Simulation summary

Pb2SnF8 (space group C2/m)
functional: DFT-PBEsol
K<sub>0</sub>: 48 GPa

Al6N4PAs (space group P3m1)
functional: PET-OMAD-S (machine-learned potential)
K<sub>0</sub>: 121 GPa

ordered Ba<sub>0.5</sub>Sr<sub>0.5</sub>Ag<sub>2</sub>GeSi (space group Amm2, orthorhombic)
functional: PET-OMAD-S (machine-learned potential)
K<sub>0</sub>: 70 GPa

NaLiAl2Te4 (space group I-4)
functional: DFT-PBEsol
K<sub>0</sub>: 26 GPa

CaPdRuGe2 (space group I-4m2)
functional: DFT-PBEsol
K<sub>0</sub>: 113 GPa

LaCaN<sub>4</sub> (space group C2, monoclinic)
functional: DFT-PBEsol
K<sub>0</sub>: 85 GPa

GaRhBa (space group P4/nmm, tetragonal)
functional: MACE-MPA-0 (machine-learned potential)
remark: doubtful: it relaxed to a cell whose proportions differ from the given one's by over 8%
K<sub>0</sub>: 10 GPa

Ga<sub>2</sub>Sc<sub>4</sub>CN (space group P-3m1, trigonal)
functional: DFT-PBEsol
K<sub>0</sub>: 104 GPa